Q: What does DFT-LDA give for monoclinic C2H9N4Te4P (Cc, No. 9) (at a pressure of 2.5 GPa)?
A: The CBM effective mass is 1.40 m0.